Computed values

We ran r²SCAN+rVV10 on SnTe₂ [P2₁/m] and found that its reflectance (λ = 450 nm) is 53 %, its reflectance (λ = 550 nm) is 54 %, its reflectance (λ = 633 nm) is 57 % and its reflectance (λ = 650 nm) is 58 %.
When Ga₁₂CoY₄ [Im-3m] is calculated with r²SCAN, the reflectance (λ = 450 nm) is 63 %, the reflectance (λ = 550 nm) is 60 %, the reflectance (λ = 633 nm) is 60 % and the reflectance (λ = 650 nm) is 60 %.
We ran r²SCAN on Al₃Ta₃B [Fd-3m] and found that its reflectance (λ = 450 nm) is 48 %, its reflectance (λ = 550 nm) is 53 %, its reflectance (λ = 633 nm) is 53 % and its reflectance (λ = 650 nm) is 53 %.
We ran r²SCAN on Zn₃Cu₁₂Ge [P4/mmm] and found that its reflectance (λ = 450 nm) is 51 %, its reflectance (λ = 550 nm) is 67 %, its reflectance (λ = 633 nm) is 83 % and its reflectance (λ = 650 nm) is 85 %.
We ran r²SCAN on Pd₄NbMg₃ [P4/mmm] and found that its reflectance (λ = 450 nm) is 53 %, its reflectance (λ = 550 nm) is 62 %, its reflectance (λ = 633 nm) is 61 % and its reflectance (λ = 650 nm) is 63 %.
When RhZr₅ [P4/mmm] is calculated with r²SCAN, the reflectance (λ = 450 nm) is 53 %, the reflectance (λ = 550 nm) is 60 %, the reflectance (λ = 633 nm) is 59 % and the reflectance (λ = 650 nm) is 59 %.
We ran r²SCAN on NiMgP [Pnma] and found that its reflectance (λ = 450 nm) is 43 %, its reflectance (λ = 550 nm) is 33 %, its reflectance (λ = 633 nm) is 29 % and its reflectance (λ = 650 nm) is 29 %.
We ran r²SCAN+rVV10 on Y₈Ge₃Se₃S [R-3m] and found that its reflectance (λ = 450 nm) is 34 %, its reflectance (λ = 550 nm) is 35 %, its reflectance (λ = 633 nm) is 38 % and its reflectance (λ = 650 nm) is 37 %.